| crystal | space group | case | theory | remark | result |
|---|---|---|---|---|---|
| SiGe | P63/mmc | - | DFT-PBEsol | - | density of states within about 0.2 eV of the Fermi level 0.373 states/eV per atom |
| HfSTe | P3m1 | - | PBE+D3(BJ) | - | density of states within about 0.2 eV of the Fermi level 0.228 states/eV per atom; mean Fermi velocity 3.877 10⁵ m/s |
| RuCoNiSi6 | I4mm | at p = 6 GPa | TPSS | - | density of states within about 0.2 eV of the Fermi level 0.336 states/eV per atom |
| Nb2AsP | Imm2 | - | vdW-DF-cx | doubtful | density of states within about 0.2 eV of the Fermi level 0.176 states/eV per atom; mean Fermi velocity 3.104 10⁵ m/s |
| TaGe2Sb | R3m | - | PBE+SOC | - | density of states within about 0.2 eV of the Fermi level 0.511 states/eV per atom; mean Fermi velocity 3.594 10⁵ m/s |
| MoNbCo6 | P4/mmm | - | DFT-PBE | - | density of states within about 0.2 eV of the Fermi level 0.911 states/eV per atom |
| MgY2NiCu | Cmmm | - | DFT-PBEsol | - | density of states within about 0.2 eV of the Fermi level 0.719 states/eV per atom |
| HfTiNO | R3m | - | DFT-PBE | - | density of states within about 0.2 eV of the Fermi level 0.448 states/eV per atom; mean Fermi velocity 5.026 10⁵ m/s |